Calculated properties

rutile SnO2 by GW (G0W0 from PBE) → calculated smallest direct gap 2.405 eV; vs experiment: band gap = 3.5 eV (n-type electrode)
rhombohedral ZrMnO3 [R3c] by rigid-ion Morse (force field) (remark: without LO-TO splitting) → maximum zone-center phonon frequency (no LO-TO splitting) 872 cm-1
spinel In2MnO4 by r²SCAN → largest local magnetic moment (spin contribution) 4.480 μ_B
orthorhombic ordered W0.75Mo0.25S2 [Imm2], uniaxial strain ∥ [100]: -3% by LDA → volume per atom 17 Å³ per atom